## elementary step CH3C(CH2)NH2* → CH2C(CH2)NH2* + H* on the Ni-terminated (100) surface of δ-Ni2Si (axes b < a < c)
r2SCAN+rVV10//rev-vdW-DF2 results
remark: not checked against measurements
surface reaction energy ΔE, each adsorbate in its own cell: 0.24 eV

## Ir(211)-mediated conversion of Ir(acac)(CO)2* to Ir(CO)2* and acac*, acac: acetylacetonate
r2SCAN+rVV10//rev-vdW-DF2 results
remark: this method puts whole depositions too far uphill
surface reaction energy ΔE, each adsorbate in its own cell: -0.69 eV

## bare Ru(0001), reaction SiH(NMe2)3 → Si(NMe2)3* + H* (SiH(NMe2)3 = tris(dimethylamino)silane), 1.01 nm² cell
rev-vdW-DF2//r2SCAN+rVV10 results
remark: not checked against measurements
reaction energy from the separated reactants to the adsorbed products: -3.20 eV

## F-covered monoclinic HfO2(-111), 18.3 F atoms/nm², etch step *HfF4 + *O + HF(g) + H2O(g) → *HfF4-F + *O-H + H2O(g) (HF splitting its H-F bond over HfF4 and O, with H2O as the proton's relay), initial bond lengths at one Hf site: Hf–O 1.96, 1.98, 2.22 Å, Hf–F 2.01, 2.05, 2.14, 2.34 Å, cell area 1.31 nm²
r2SCAN+rVV10 results
remark: not checked against measurements; other bonds change too; the surface is metastable, as it has a lower form
overall reaction energy, separated reactants to separated products: 0.45 eV
reaction energy ΔE = E(separated products) − E(separated reactants), best site found: -0.11 eV